| Crystal | Space group | System | Theory | Result |
|---|---|---|---|---|
| Ge₂Sn₄S₃Se₃ | P2/m, no. 10 | - | DFT-PBEsol | E_form -0.37 eV per atom |
| CoNiAl2 | Pmma | (100) surface, 6.1 Å film | DFT-PBEsol | work function φ 4.93 eV |